With DFT-LDA, we obtain for Al4NAs2P (R3m) a lowest optical phonon at the zone centre (negative if imaginary) of 61.81 cm⁻¹.
Calculations on orthorhombic TiWB (Cmcm, orthorhombic) with PET-MAD-S 1.6 (machine-learned potential) yield a lowest optical phonon at the zone centre (negative if imaginary) of 145.8 cm⁻¹.
Calculations on trigonal Al6As5Sb (P3m1, trigonal) (biaxial ε∥ = +1.5%, (0001) plane) with DFT (PBEsol) yield a lowest optical phonon at the zone centre (negative if imaginary) of 39.76 cm⁻¹, a mean lattice thermal conductivity at 300 K of 33.64 W/(m K), a lattice thermal conductivity across the c axis at 300 K of 40.35 W/(m K) and a mean lattice thermal conductivity at 300 K with a single isotope of each element of 33.85 W/(m K).
With MACE-MPA-0 (machine-learned potential), we obtain for trigonal BaAlAs2O8 (P-3m1, trigonal) a lowest optical phonon at the zone centre (negative if imaginary) of -78.37 cm⁻¹.
Calculations on monoclinic Cd2HfO4 (C2/m, monoclinic) (biaxial ε∥ = +2.25%, (001) plane) with DFT (PBEsol) yield a lowest optical phonon at the zone centre (negative if imaginary) of 52.41 cm⁻¹.
Calculations on orthorhombic K2PtS2 (Cmc21, orthorhombic) with r²SCAN+D3(BJ)-ATM yield a lowest optical phonon at the zone centre (negative if imaginary) of 22.24 cm⁻¹, a mean electronic relative permittivity of 4.885 and a long-wavelength refractive index (mean over directions) of 2.210.
Calculations on orthorhombic GeZr3C3Sn (Pmm2, orthorhombic) with rVV10 yield a lowest optical phonon at the zone centre (negative if imaginary) of 37.11 cm⁻¹.
With HSE06 hybrid DFT, we obtain for hexagonal Co2Si (dicobalt silicide) (P-62m, hexagonal) a lowest optical phonon at the zone centre (negative if imaginary) of 95.04 cm⁻¹.
Calculations on monoclinic MgAsSe2Br (C2/m, monoclinic) with DFT (PBEsol) yield a lowest optical phonon at the zone centre (negative if imaginary) of 39.24 cm⁻¹.
Calculations on tetragonal Li3Zn (I4/mmm, tetragonal) with PET-OMAD-S (machine-learned potential) yield a lowest optical phonon at the zone centre (negative if imaginary) of 177.3 cm⁻¹.
With r2SCAN meta-GGA, we obtain for rhombohedral LuAuSSe (R-3m, rhombohedral) (in the LuAgSSe lattice) a lowest optical phonon at the zone centre (negative if imaginary) of -81.93 cm⁻¹, a mean electronic relative permittivity of 9.430 and a long-wavelength refractive index (mean over directions) of 3.071.
Calculations on HfCo3 (Pm-3m) with DFT (PBEsol) yield a lowest optical phonon at the zone centre (negative if imaginary) of 126.2 cm⁻¹.